First-principles data

r2SCAN gives MgMn₆Si₆ [P6/mmm] a bulk modulus of 152 GPa.

r2SCAN gives Al₈Si [I4/mmm] a bulk modulus of 93 GPa.

r2SCAN predicts that Sc5Mg12Al [P31m] has a bulk modulus of 46 GPa.

r2SCAN predicts that Na₂Ag₃MgTe₄ [P-3m1] has a bulk modulus of 30 GPa.

PBEsol predicts that CsNbTeO₆ [Imma] has a bulk modulus of 119 GPa.

r2SCAN predicts that KSr₂NF₂ [P-3m1] has a bulk modulus of 51 GPa.

r2SCAN+rVV10 gives Cs2Cd2Te2S [C2/m] a bulk modulus of 21 GPa.

r2SCAN+rVV10 gives RbSiF5 [C2] a bulk modulus of 12 GPa.